First-principles data

With MACE-MPA-0 (machine-learned potential), we obtain for MgO8S2Sr in R-3, rhombohedral a lowest optical phonon frequency at Γ (imaginary shown as negative) of 53.58 cm-1. Calculations on CNVW3 in Imm2, orthorhombic with DFT-PBEsol yield a lowest optical phonon frequency at Γ (imaginary shown as negative) of 121.3 cm-1.